According to LDA, orthorhombic PtZn7Ag (Fmm2) (remark: doubtful: it includes the strain energy of another functional's geometry) has a ΔHf of -0.14 eV/atom. According to PBEsol, monoclinic LaTl2BiSe4 (P2/m) has a ΔHf of -0.90 eV/atom. At the PBEsol level, Pd3PtZnCd (I4/mmm) shows a ΔHf of -0.31 eV/atom. At the PET-MAD-S 1.6 (machine-learned potential) level, orthorhombic Rh5In6 (Immm) shows a ΔHf of -0.51 eV/atom. According to HSE06, monoclinic CuSnSbSe3 (P21/m) (remark: doubtful: it includes the strain energy of another functional's geometry) has a ΔHf of -0.27 eV/atom. According to r2SCAN, tetragonal VFe8 (I4/mmm) (remark: doubtful) has a ΔHf of -0.06 eV/atom. At the HSE06 level, trigonal Cd3HgZn2Te6 (P3m1) shows a ΔHf of -0.54 eV/atom. At the r2SCAN level, Cu3AuInSb (R3m) shows a ΔHf of 0.06 eV/atom. According to HSE06, hexagonal CaAuAs (P63mc) (remark: doubtful: it includes the strain energy of another functional's geometry) has a ΔHf of -0.94 eV/atom. According to BLYP, orthorhombic MgZn2Te3 (Cmc21) (remark: doubtful: it includes the strain energy of another functional's geometry) has a ΔHf of -0.62 eV/atom. At the r2SCAN level, monoclinic In2Ga3As3Sb2 (Cm) shows a ΔHf of -0.32 eV/atom. According to PBEsol, tetragonal Fe2CoPt2Ni (P4mm) has a ΔHf of -0.08 eV/atom. At the SevenNet-l3i5 (machine-learned potential) level, tetragonal Ca3Y (P4/nmm) shows a ΔHf of 0.03 eV/atom. At the HSE06 level, orthorhombic Ti6CrMn2Ir3 (Cmmm) shows a ΔHf of -0.50 eV/atom. According to r2SCAN, SrRuAlO6 (P312) has a ΔHf of -2.03 eV/atom. At the OFR2 level, monoclinic In3GaPSb3 (Cm) (remark: doubtful: it includes the strain energy of another functional's geometry) shows a ΔHf of -0.20 eV/atom.